- ScTi5Fe4Cu2 in I4/mmm, tetragonal: r2SCAN (remark: doubtful: the average over energy may be far from the value at the Fermi level itself, and can even change the other way) average DOS within approximately ±0.4 eV of the Fermi level 0.659 states/eV per atom
- InGa5N3As3 in Pmm2, orthorhombic: PBEsol average DOS within approximately ±0.4 eV of the Fermi level 0.057 states/eV per atom, isotropic shear modulus μ (Hill approximation) 53.90 GPa, VRH-averaged elastic modulus E 136.7 GPa, polycrystalline Poisson's ratio ν (Hill average) 0.268, hardness (Vickers, empirical estimate) 8.139 GPa, polycrystalline P-wave velocity 5.361 km/s
- Fe3Mn2Pt4Ni3 in P2/m: PBEsol (remark: doubtful) average DOS within approximately ±0.4 eV of the Fermi level 1.015 states/eV per atom, spin polarization near the Fermi level -7.50 %, largest single-site spin moment (m_max) 3.120 Bohr magnetons
- V6NiP in P-3, trigonal: PBEsol average DOS within approximately ±0.4 eV of the Fermi level 1.089 states/eV per atom, isotropic shear modulus μ (Hill approximation) 108.5 GPa, VRH-averaged elastic modulus E 279.8 GPa, highest zone-center phonon frequency of the computed cell 351.6 cm⁻¹, energy difference ΔE with respect to the Pm-3 ordered configuration -31.72 meV per atom, polycrystalline Poisson's ratio ν (Hill average) 0.289